First-principles data

We ran GGA-PBEsol on a neutral Fe vacancy (next to 8 Ni and 4 Pt) in Fe2Pt3Ni3 (P-4m2, tetragonal) (under -2% of biaxial strain in the (001) plane, 32-atom cell) and found that its N(E) within ~0.4 eV of EF is 0.958 states/eV per atom, its spin polarization near EF is -35.60 %, its cell spin magnetic moment is 33.99 μ_B and its largest atomic spin magnetic moment is 3.052 μ_B.

When ordered TaNSe0.75S0.25 (I4mm, tetragonal) is calculated with GGA-PBEsol, the N(E) within ~0.4 eV of EF is 0.098 states/eV per atom, the modulus of rigidity (Hill average) is 64.93 GPa, the E_VRH is 176.1 GPa, the highest zone-center phonon frequency of the computed cell is 725.8 cm⁻¹, the mixing enthalpy with respect to P4/nmm TaNS and P4/nmm TaNSe is 7.941 meV/atom and the Poisson's ratio (Hill) is 0.356.

We ran GGA-PBEsol on SrCa2Cu3O6 (P2/m, monoclinic) and found that its N(E) within ~0.4 eV of EF is 0.205 states/eV per atom.

We ran r²SCAN on CoPtNi (P3m1, trigonal) and found that its N(E) within ~0.4 eV of EF is 1.014 states/eV per atom, its spin polarization near EF is -67.42 % and its largest atomic spin magnetic moment is 2.105 μ_B.

We ran GGA-PBE on Fe substituting for Al (site 4 of 5) in NbMoAl10 (P312, trigonal) (1 in 30) and found that its N(E) within ~0.4 eV of EF is 0.421 states/eV per atom, its spin polarization near EF is -1.39 %, its cell spin magnetic moment is 3.357 μ_B and its largest atomic spin magnetic moment is 2.533 μ_B.

We ran GFN1-xTB (tight binding) on Sb substituting for Ti in a sheet of TiSe2 (under +3% of biaxial strain in its plane, 14.3% Sb) and found that its N(E) within ~0.4 eV of EF is 0.864 states/eV per atom.

We ran DFT-LDA on a neutral Ru vacancy in RuIr (P-6m2) (36-atom cell) and found that its N(E) within ~0.4 eV of EF is 0.917 states/eV per atom.

When O substituting for C (site 1 of 8) in ordered HfTa1.5Nb1.5C4 (Cm, monoclinic) (6.25% O) is calculated with GGA-PBE, the N(E) within ~0.4 eV of EF is 0.297 states/eV per atom.

When Sb substituting for Nb in NbO (Pm-3m, cubic) (8.33% Sb) is calculated with LAK, the N(E) within ~0.4 eV of EF is 0.329 states/eV per atom.

We ran LAK on PbSiGe2 (P3m1, trigonal) (remark: doubtful) and found that its N(E) within ~0.4 eV of EF is 0.095 states/eV per atom.

We ran GGA-PBEsol on the neutral C self-interstitial in TiCrC2 (R-3m, rhombohedral) (28-atom cell) and found that its N(E) within ~0.4 eV of EF is 0.558 states/eV per atom.

We ran r2SCAN+rVV10 on a neutral O interstitial in Mn3PtNi2Sb3 (P3m1) (36-atom cell) and found that its N(E) within ~0.4 eV of EF is 0.298 states/eV per atom, its spin polarization near EF is 43.44 %, its cell spin magnetic moment is 48.43 μ_B and its largest atomic spin magnetic moment is 3.945 μ_B.

When the neutral S self-interstitial in HfSSe (P-6m2, hexagonal) (24-atom cell) is calculated with rev-vdW-DF2, the N(E) within ~0.4 eV of EF is 0.167 states/eV per atom.

We ran GGA-PBEsol on Ta substituting for Ti in Ti2CuZnSi4 (P-4m2, tetragonal) (12.5% Ta) and found that its N(E) within ~0.4 eV of EF is 0.229 states/eV per atom.

We ran GGA-PBE on hexagonal WC (P-6m2, hexagonal) and found that its N(E) within ~0.4 eV of EF is 0.154 states/eV per atom, its direction-averaged ωp is 3.148 eV, its ħω_p,ab is 3.172 eV, its Drude plasma energy ħω_p along the c axis is 3.099 eV, its bulk resistivity × MFP, directional mean is 26.49 10⁻¹⁶ Ω m² and its product of resistivity and electron mean free path in the ab plane is 25.17 10⁻¹⁶ Ω m².

We ran r²SCAN on V substituting for W in WMoN2 (P-3m1) (1 in 9) and found that its N(E) within ~0.4 eV of EF is 0.452 states/eV per atom.

We ran GGA-PBEsol on Se substituting for Sb (next to 1 Al and 3 In) in In2AlAsSb2 (P3m1) (1 in 8) (remark: doubtful) and found that its N(E) within ~0.4 eV of EF is 0.145 states/eV per atom.

When YInN2 (P4/mmm, tetragonal) is calculated with GGA-PBE, the N(E) within ~0.4 eV of EF is 0.051 states/eV per atom.

We ran PW91 on Be12Pt (I4/mmm) and found that its N(E) within ~0.4 eV of EF is 0.152 states/eV per atom.

We ran rVV10 on BaGa4Sn (P3m1, trigonal) and found that its N(E) within ~0.4 eV of EF is 0.452 states/eV per atom.

We ran DFT-LDA on a neutral Si vacancy (site 3 of 4) in SnSi4C3Ge2 (Cm, monoclinic) (30-atom cell) and found that its N(E) within ~0.4 eV of EF is 0.260 states/eV per atom.

We ran GGA-PBEsol on a neutral Au vacancy (site 2 of 4) in AuAg2 (Cm) (36-atom cell) (remark: doubtful) and found that its N(E) within ~0.4 eV of EF is 0.254 states/eV per atom.

When a neutral Ta vacancy in TaRu3 (Pm-3m, cubic) (32-atom cell) is calculated with rSCAN, the N(E) within ~0.4 eV of EF is 1.104 states/eV per atom.

We ran GGA-PBE on a neutral C vacancy in Hf3ZrCN3 (I4mm, tetragonal) (32-atom cell) and found that its N(E) within ~0.4 eV of EF is 0.310 states/eV per atom.